DFT results

At the PET-OMAD-S (machine-learned potential) level, In2GaAlSb4 (P-42m) shows an elastic constant C44 of 30.33 GPa, a Poisson's ratio (Hill average) of 0.275, a Vickers hardness (empirical estimate) of 3.506 GPa, a longitudinal speed of sound in a polycrystal of 3.743 km/s, a transverse speed of sound in a polycrystal of 2.085 km/s and an elastic Debye temperature of 218.6 K.

At the PBEsol level, Li2AgSn (F-43m) shows an elastic constant C44 of 51.03 GPa and a Poisson's ratio (Hill average) of 0.290.

At the PET-MAD-S 1.6 (machine-learned potential) level, BiScInN3 (I4mm) shows an elastic constant C44 of 87.08 GPa, a Poisson's ratio (Hill average) of 0.265, a longitudinal speed of sound in a polycrystal of 5.125 km/s, a transverse speed of sound in a polycrystal of 2.898 km/s and an elastic Debye temperature of 400.8 K.

At the PET-OMat-S (machine-learned potential) level, In2ScN3 (P-3m1) shows an elastic constant C44 of 81.37 GPa, a Poisson's ratio (Hill average) of 0.265, a longitudinal speed of sound in a polycrystal of 6.543 km/s, a transverse speed of sound in a polycrystal of 3.702 km/s and an elastic Debye temperature of 527.9 K.

According to PBE, CsCl-type LiHg (Pm-3m) has an elastic constant C44 of 24.13 GPa, a Poisson's ratio (Hill average) of 0.275, a longitudinal speed of sound in a polycrystal of 2.417 km/s, a transverse speed of sound in a polycrystal of 1.346 km/s and an elastic Debye temperature of 168.2 K.

According to PET-OMAD-S (machine-learned potential), TiTaAg2 (P-6m2) has an elastic constant C44 of 34.52 GPa, a Poisson's ratio (Hill average) of 0.368, a longitudinal speed of sound in a polycrystal of 4.152 km/s, a transverse speed of sound in a polycrystal of 1.895 km/s and an elastic Debye temperature of 248.7 K.

At the PBEsol level, Cd2HgSSe2 (I-4m2) shows an elastic constant C44 of 22.47 GPa, a Poisson's ratio (Hill average) of 0.372, a longitudinal speed of sound in a polycrystal of 3.478 km/s, a transverse speed of sound in a polycrystal of 1.568 km/s and an elastic Debye temperature of 174.8 K.

At the PET-OMAD-S (machine-learned potential) level, NiCuAl (P3m1) shows an elastic constant C44 of 56.17 GPa, a Poisson's ratio (Hill average) of 0.314, a longitudinal speed of sound in a polycrystal of 5.712 km/s, a transverse speed of sound in a polycrystal of 2.976 km/s and an elastic Debye temperature of 432.4 K.